LDA+SOC gives intermetallic Ta2WIr in Fm-3m, cubic (remark: doubtful) a density of states N(E) averaged over approximately EF ± 0.2 eV of 0.666 states/eV per atom and a ⟨vF⟩ of 4.168 10⁵ m/s.

HSE12s+SOC gives intermetallic YAuNi in Imma, orthorhombic (on the lattice of YPtNi) a density of states N(E) averaged over approximately EF ± 0.2 eV of 0.426 states/eV per atom.